Relaxed structures from a DFT study of Ca on Ga's site next to Ge on Ga's site in GaN (P63mc)

They can include metastable forms, forms that only their symmetry keeps from distorting, and reference structures, such as a clean host or a free molecule. Many lattices were held, and may come from another functional. Learned potentials proposed many of the starting structures, and made any amorphous part.

A supercell with the defect (155 Ga, 1 Ge and 156 N atoms, charge +1), relaxed in r2SCAN:
312
Lattice="-12.7358 0 10.3692 0 16.5443 0 -14.3277 8.2721 -5.1846" pbc="T T T"
N -9.546 7.35 -3.242
N -12.734 7.353 -3.231
N -14.327 10.11 -3.232
N -11.142 10.109 -3.231
N -15.92 12.868 -3.231
N -12.735 12.867 -3.231
N -9.551 12.867 -3.231
N -14.328 15.625 -3.231
N -11.143 15.626 -3.232
N -15.92 18.383 -3.231
N -12.735 18.383 -3.232
N -9.551 18.385 -3.231
N -14.328 21.141 -3.231
N -11.143 21.14 -3.232
N -15.92 23.897 -3.23
Ga -11.144 6.432 -2.591
Ga -7.958 6.434 -2.587
Ga -15.919 9.191 -2.593
Ga -12.737 9.191 -2.591
Ga -9.551 9.192 -2.591
Ga -14.327 11.948 -2.592
Ga -11.143 11.948 -2.591
Ga -7.959 11.95 -2.591
Ga -15.919 14.705 -2.592
Ga -12.736 14.706 -2.592
Ga -9.552 14.705 -2.592
Ga -14.327 17.462 -2.592
Ga -11.144 17.462 -2.591
Ga -7.959 17.462 -2.591
Ga -15.918 20.219 -2.593
Ga -12.737 20.219 -2.591
Ga -9.553 20.22 -2.591
Ga -14.327 22.977 -2.592
N -6.369 3.677 -0.64
N -3.184 3.677 -0.639
N -14.329 6.434 -0.638
N -11.143 6.434 -0.64
N -7.96 6.434 -0.641
N -4.777 6.434 -0.641
N -19.105 9.188 -0.632
N -15.921 9.191 -0.638
N -12.736 9.191 -0.639
N -9.552 9.19 -0.641
N -6.368 9.19 -0.64
N -3.184 9.191 -0.639
N -17.513 11.947 -0.638
N -14.328 11.948 -0.639
N -11.144 11.949 -0.638
N -7.96 11.948 -0.638
N -4.776 11.949 -0.638
N -19.104 14.706 -0.639
N -15.92 14.706 -0.639
N -12.736 14.706 -0.638
N -9.552 14.706 -0.638
N -6.368 14.706 -0.637
N -3.184 14.706 -0.638
N -17.513 17.465 -0.638
N -14.328 17.464 -0.639
N -11.144 17.464 -0.638
N -7.96 17.464 -0.638
N -4.776 17.464 -0.638
N -19.107 20.223 -0.632
N -15.921 20.221 -0.639
N -12.736 20.221 -0.639
N -9.551 20.222 -0.641
N -17.515 22.979 -0.632
Ga -3.184 1.839 0
Ga -0.002 1.839 0
Ga -11.143 4.596 0.001
Ga -7.96 4.595 0.001
Ga -4.775 4.597 0.001
Ga -1.593 4.596 0
Ga -15.918 7.355 -0.003
Ga -12.736 7.354 0
Ga -9.553 7.354 0.001
Ga -6.368 7.354 0.001
Ga -3.184 7.354 0
Ga -0.001 7.353 0
Ga -17.509 10.113 -0.003
Ga -14.327 10.111 -0.001
Ga -11.144 10.112 0
Ga -7.96 10.11 -0.001
Ga -4.775 10.111 0
Ga -1.593 10.11 0
Ga -19.103 12.87 -0.001
Ga -15.92 12.869 -0.001
Ga -12.737 12.868 0
Ga -9.553 12.868 0
Ga -6.369 12.867 -0.001
Ga -3.184 12.868 -0.001
Ga -0.002 12.868 0
Ga -17.511 15.626 0
Ga -14.328 15.625 -0.001
Ga -11.144 15.626 0
Ga -7.961 15.625 -0.002
Ga -4.775 15.626 -0.001
Ga -1.593 15.626 0
Ga -19.104 18.379 -0.003
Ga -15.92 18.382 -0.001
Ga -12.736 18.383 0
Ga -9.553 18.383 0
Ga -6.369 18.382 -0.001
Ga -17.508 21.138 -0.003
Ga -14.327 21.139 -0.001
Ga -19.107 23.896 -0.026
N -6.368 1.838 1.956
N -3.185 1.838 1.955
N -11.144 4.596 1.953
N -7.96 4.596 1.953
N -4.776 4.596 1.953
N -19.158 7.322 1.971
N -15.933 7.353 1.953
N -12.738 7.353 1.953
N -9.552 7.353 1.953
N -6.368 7.353 1.953
N -3.185 7.353 1.953
N -20.697 10.11 1.952
N -17.519 10.099 1.953
N -14.33 10.109 1.954
N -11.144 10.11 1.953
N -7.96 10.11 1.954
N -4.776 10.111 1.955
N -22.288 12.867 1.952
N -19.104 12.866 1.953
N -15.921 12.866 1.953
N -12.736 12.868 1.954
N -9.551 12.868 1.956
N -6.369 12.867 1.956
N -3.185 12.868 1.956
N -20.695 15.626 1.953
N -17.513 15.627 1.953
N -14.328 15.625 1.954
N -11.143 15.625 1.955
N -7.96 15.626 1.956
N -4.776 15.625 1.956
N -22.281 18.393 1.953
N -19.111 18.393 1.953
N -15.922 18.383 1.953
N -12.736 18.383 1.954
N -9.552 18.383 1.955
N -17.513 21.14 1.952
N -14.33 21.141 1.953
N -20.696 21.201 1.972
N -22.234 23.867 1.972
Ga -4.775 0.92 2.59
Ga -9.552 3.676 2.592
Ga -6.367 3.677 2.592
Ga -3.183 3.676 2.592
Ga -17.498 6.42 2.6
Ga -14.326 6.432 2.593
Ga -11.143 6.433 2.593
Ga -7.959 6.433 2.593
Ga -4.775 6.433 2.592
Ga -22.283 9.211 2.601
Ga -19.11 9.21 2.6
Ga -15.918 9.192 2.595
Ga -12.736 9.191 2.593
Ga -9.553 9.189 2.592
Ga -6.368 9.19 2.592
Ga -3.183 9.19 2.592
Ga -17.511 11.949 2.593
Ga -14.327 11.948 2.593
Ga -11.145 11.947 2.591
Ga -7.96 11.946 2.59
Ga -4.775 11.947 2.59
Ga -20.696 11.956 2.593
Ga -22.288 14.706 2.593
Ga -19.103 14.705 2.593
Ga -15.919 14.705 2.593
Ga -12.736 14.705 2.592
Ga -9.553 14.705 2.59
Ga -6.368 14.705 2.58
Ga -3.182 14.705 2.59
Ga -20.695 17.46 2.595
Ga -17.51 17.462 2.593
Ga -14.326 17.462 2.593
Ga -11.145 17.463 2.592
Ga -7.96 17.464 2.589
Ga -22.306 20.213 2.601
Ga -19.085 20.215 2.6
Ga -15.914 20.216 2.593
Ga -12.735 20.22 2.593
Ge -20.696 22.978 2.59
N -12.736 3.677 4.546
N -9.551 3.675 4.546
N -6.368 3.676 4.546
N -20.695 6.434 4.479
N -17.514 6.433 4.544
N -14.33 6.434 4.544
N -11.144 6.434 4.546
N -7.96 6.434 4.546
N -25.47 9.19 4.546
N -22.285 9.19 4.544
N -19.106 9.191 4.544
N -15.921 9.19 4.545
N -12.736 9.192 4.546
N -9.551 9.192 4.546
N -6.368 9.192 4.546
N -23.879 11.947 4.545
N -20.696 11.947 4.545
N -17.513 11.947 4.545
N -14.328 11.948 4.546
N -11.143 11.949 4.546
N -25.471 14.706 4.545
N -22.287 14.706 4.545
N -19.104 14.706 4.545
N -15.92 14.706 4.546
N -12.734 14.706 4.547
N -6.368 14.706 4.543
N -23.879 17.465 4.545
N -20.696 17.465 4.546
N -17.513 17.465 4.545
N -14.328 17.464 4.546
N -11.143 17.463 4.547
N -25.47 20.222 4.545
N -22.287 20.223 4.545
N -19.103 20.224 4.544
N -15.921 20.222 4.545
N -23.877 22.977 4.544
N -7.957 11.951 4.552
N -9.548 14.707 4.553
N -7.959 17.46 4.552
Ga -9.555 1.84 5.182
Ga -6.369 1.843 5.18
Ga -17.506 4.594 5.19
Ga -14.327 4.596 5.185
Ga -11.144 4.597 5.185
Ga -7.961 4.597 5.183
Ga -22.305 7.364 5.186
Ga -19.086 7.365 5.186
Ga -15.916 7.355 5.187
Ga -12.736 7.354 5.185
Ga -9.552 7.353 5.184
Ga -6.368 7.352 5.184
Ga -23.883 10.115 5.188
Ga -20.696 10.117 5.19
Ga -17.507 10.115 5.187
Ga -14.327 10.111 5.185
Ga -11.144 10.111 5.184
Ga -7.96 10.107 5.182
Ga -25.473 12.869 5.185
Ga -22.289 12.869 5.186
Ga -19.104 12.869 5.185
Ga -15.92 12.869 5.185
Ga -12.737 12.868 5.184
Ga -9.555 12.867 5.182
Ga -6.369 12.871 5.159
Ga -23.88 15.625 5.185
Ga -20.696 15.624 5.185
Ga -17.511 15.626 5.185
Ga -14.329 15.625 5.184
Ga -11.146 15.628 5.182
Ga -7.957 15.625 5.16
Ga -25.473 18.382 5.186
Ga -22.289 18.378 5.188
Ga -19.103 18.378 5.187
Ga -15.919 18.382 5.185
Ga -12.737 18.383 5.184
Ga -23.884 21.138 5.19
Ga -20.695 21.12 5.187
Ga -25.477 23.9 5.188
N -12.734 1.837 7.138
N -9.546 1.827 7.138
N -17.512 4.596 7.137
N -14.328 4.596 7.137
N -11.142 4.594 7.138
N -19.108 7.351 7.127
N -15.921 7.353 7.137
N -12.736 7.353 7.137
N -9.551 7.355 7.138
N -20.695 10.11 7.137
N -17.512 10.109 7.137
N -14.328 10.111 7.138
N -11.142 10.111 7.138
N -19.104 12.867 7.138
N -15.92 12.868 7.138
N -12.734 12.869 7.138
N -9.55 12.868 7.137
N -20.695 15.626 7.138
N -17.512 15.626 7.138
N -14.325 15.625 7.138
N -11.131 15.625 7.138
N -19.104 18.385 7.138
N -15.92 18.383 7.138
N -20.695 21.147 7.127
Ga -11.146 0.92 7.78
Ga -15.918 3.675 7.778
Ga -12.736 3.676 7.778
Ga -9.552 3.677 7.778
Ga -17.509 6.432 7.778
Ga -14.326 6.433 7.778
Ga -11.144 6.434 7.778
Ga -19.103 9.193 7.778
Ga -15.919 9.19 7.779
Ga -12.736 9.19 7.778
Ga -9.553 9.19 7.778
Ga -17.511 11.949 7.778
Ga -14.328 11.948 7.777
Ga -11.15 11.945 7.778
Ga -19.104 14.706 7.778
Ga -15.92 14.705 7.777
Ga -12.736 14.705 7.778
Ga -9.565 14.691 7.785
Ga -17.511 17.462 7.777
Ga -14.327 17.463 7.777
Ga -19.101 20.22 7.778
N -12.736 3.676 9.73
N -14.328 6.434 9.73
N -12.736 9.192 9.73
N -14.328 11.949 9.73
N -12.734 14.706 9.73
N -14.328 17.463 9.73
